- F-Si(110) surface with each top Si atom singly terminated, etch step F2(g) → F (on the site's own Si and its neighbour Si) + F (on the site's own Si), with the surface's Si-Si parted (the first reaction of F2 near the Si-Si back bond of (*Si)(*SiF)SiF2; once the site has reacted with 1 F2), in-plane cell area of 1.25 nm²: r²SCAN+rVV10 zero-point energy correction to the barrier relative to the adsorbed reactant -0.02 eV, ZPE(TS) − ZPE(separated reactants) 0.00 eV, zero-point energy correction to the adsorption energy prior to reaction 0.02 eV, ZPE correction to the reaction energy (separated reactants → product) 0.09 eV
- HfO2 (Pca21), Al on Hf's site next to a vacancy of O, charge +2, spin 1/2, on the O site with 4 Hf at a mean 2.18 Å, about C1 symmetry, nucleus: Al with 6 O at 1.92 to 1.96 Å, part of the defect, 1.93 Å from the atom with the most spin: PBEsol on HSE06 geometries (remark: the electron may be partly the host's own; the isotropic part lacks core polarization) isotropic hyperfine parameter a for ²⁷Al -21.9 MHz, axial part b of the aluminum-27 hyperfine interaction (A∥ = A_iso + 2b) 0.72 MHz